Computed values

Formula & System & Theory & Remark & Ruthenium 3d5/2 electron binding energy below the Fermi level after calibration against a single experimental peak [eV] & ΔE$_{B}$(Ru 3d5/2) relative to the substrate line [eV] & Ru 3d5/2 XPS shift due to initial-state effects, measured from the substrate's own peak [eV] & Final-state term of ΔE$_{B}$(Ru 3d5/2) relative to the substrate peak [eV] \\
\hline
bare Ru(0001) & surface Ru atom (bonded to 9 Ru, and to N and Ti of the adsorbate; 0.2 Å above the adsorbate-free surface's top heavy atom) beside intact adsorbed Ti(NMe2)4, coverage 0.99 per nm² & r2SCAN ΔSCF on r2SCAN+rVV10 geometries & its lab check passed, but had no case like this & 279.81 & -0.19 & -0.22 & 0.03 \\